[B2GP-PLYP-D3(BJ)//ωB97X-D3(BJ)] the gas-phase dissociative ionization e⁻ + VOBr → VBr⁺ + O + 2 e⁻ (remark: not checked against measurements): thermodynamic threshold (T = 0 K) = 14.01 eV